Computed values

| compound | space group | functional | remark | result | measured |
|---|---|---|---|---|---|
| B2 CsI | - | HSE06+D3 | - | NAC-corrected ω_max at Γ 93.4 cm^-1; Γ-point LO phonon wavenumber 93.4 cm^-1 | zone-centre LO phonon 85 cm⁻¹ (CsCl type, infrared reflectivity oscillator fit) |
| ZrSiS | P4/nmm | revPBE | the same as without the splitting, since it is a metal in revPBE | NAC-corrected ω_max at Γ 336 cm^-1 | - |